Calculated properties

In5P4Sb (space group I-4m2), -2% biaxial strain in the (001) plane; GFN1-xTB (tight binding); energy relative to the unstrained cell: 5.005 meV/atom; mean in-plane stress, positive in tension: -1.423 GPa
BrCsF2 (space group #166), +0.75% equibiaxial strain in (0001); vdW-DF-C09; energy relative to the unstrained cell: 0.282 meV/atom; mean in-plane stress, positive in tension: 0.264 GPa
SSe2 (space group #5), +1% equibiaxial strain in (010); rVV10 (remark: doubtful: it relaxed to a cell whose proportions differ from the given one's by over 8%); energy relative to the unstrained cell: 0.971 meV/atom; mean in-plane stress, positive in tension: 0.601 GPa
SrCaAuSb (space group F-43m), -0.75% uniaxial strain along [100]; PBEsol; energy relative to the unstrained cell: 0.276 meV/atom; uniaxial stress, positive in tension: -0.435 GPa
Ge5Sn3 (space group #115), +0.75% equibiaxial strain in (110); HSE06; energy relative to the unstrained cell: 0.981 meV/atom; mean in-plane stress, positive in tension: 0.763 GPa
IrMnNiV (space group #47), +1% axial strain in the [100] direction; MACE-MPA-0 (machine-learned potential); energy relative to the unstrained cell: 0.876 meV/atom; uniaxial stress, positive in tension: 2.250 GPa
c-Hf3N4, +3% axial strain in the [110] direction; PET-OMAD-S (machine-learned potential); energy relative to the unstrained cell: 8.611 meV/atom; uniaxial stress, positive in tension: 7.960 GPa
AsCo2S2Sb (space group #4), +2% axial strain in the [001] direction; MS1; energy relative to the unstrained cell: 5.078 meV/atom; uniaxial stress, positive in tension: 5.279 GPa
AsCuIn2Se2 (space group #119), -1.5% equibiaxial strain in (001); PBEsol; energy relative to the unstrained cell: 2.526 meV/atom; mean in-plane stress, positive in tension: -1.043 GPa
sphalerite-type CdSe, +2% axial strain in the [110] direction; mBEEF; energy relative to the unstrained cell: 1.559 meV/atom; uniaxial stress, positive in tension: 0.993 GPa
GeSi3Sn6 (space group #160), +0.5% axial strain in the [11-20] direction; r²SCANh; energy relative to the unstrained cell: 0.269 meV/atom; uniaxial stress, positive in tension: 0.597 GPa
H4PtSr2 (space group #139), -2% equibiaxial strain in (001); r²SCAN+D3(BJ); energy relative to the unstrained cell: 3.773 meV/atom; mean in-plane stress, positive in tension: -2.169 GPa
As5BGa4 (space group #160), +1% axial strain in the [11-20] direction; r2SCAN; energy relative to the unstrained cell: 0.805 meV/atom; uniaxial stress, positive in tension: 1.221 GPa
SnSSe (space group I41md), +1.5% uniaxial strain along [110], other dimensions held; r2SCAN; energy relative to the unstrained cell: 1.140 meV/atom; uniaxial stress, positive in tension: 0.952 GPa
1T-HfSe2, uniaxially strained by +1% along [0001], zero transverse strain; rev-vdW-DF2; energy relative to the unstrained cell: 0.222 meV/atom; uniaxial stress, positive in tension: 0.368 GPa
Al3As2N (space group #119), (001) biaxial strain, ε∥ = +4.5%, ε⊥ = 0; PET-MAD-S 1.6+D3(BJ) (machine-learned potential); energy relative to the unstrained cell: 44.33 meV/atom; mean in-plane stress, positive in tension: 8.340 GPa